Computed values

B2H6 adsorbed on bare TiN(111), ending in Ti (coverage 1.08 per nm², reacted: split into 2 × BH2 (on Ti) and 2 × H (on Ti), 4 B-H bonds opened) was studied in r²SCAN+rVV10 (remark: may include a change of the slab's magnetic state; the slab's magnetism is unchecked; the slab's magnetism is probably much exaggerated), where its shortest bond from adsorbate B to surface Ti equals 2.08 Å and its shortest bond from adsorbate H to surface Ti equals 1.89 Å.